First-principles data

crystal  space group  case  theory  result
WIr intermetallic  -  film with its surfaces parallel to the (110) planes, thickness ≈ 8 Å, Rh substituted for the outermost Ir  HSE  electron work function 4.19 eV
platinum germanide (Pt3Ge)  I4/mcm  -  HSE  theoretical E_gap 0.00 eV
hafnium aluminum arsenide (Hf6AlAs2)  P-62m  (10-10) surface plane, 18.8 Å slab  HSE  theoretical E_gap 0.00 eV
Ag4Al  I4/m  (110) surface, 13.5 Å film  SevenNet-l3i5 (machine-learned potential)  surface energy 1.06 J/m2